- monoclinic ZrO2 in #14, copper substitutional on zirconium (Cu_{Zr}), charge 0, spin 1/2, about C1 symmetry, nucleus: Zr with 7 O at 2.04 to 2.27 Å, 4.74 Å from the atom with the most spin: HSE06 (remark: not checked against measurements) quadrupole coupling eQVzz/h of ⁹¹Zr -38.8 MHz, field-gradient asymmetry η 0.53
- HfZrO4 in Pc, Al on Zr's site, polar orthorhombic phase, Hf and Zr in alternate (001) planes, charge 0, spin 1/2, about C1 symmetry, nucleus: Zr with 7 O at 2.03 to 2.31 Å, 4.79 Å from the atom with the most spin: DD-PBE0 on HSE06 geometries (remark: a lower, rearranged state exists) quadrupole coupling eQVzz/h of ⁹¹Zr 23.5 MHz, net spin on the atom (in its Voronoi cell) 0.001 electrons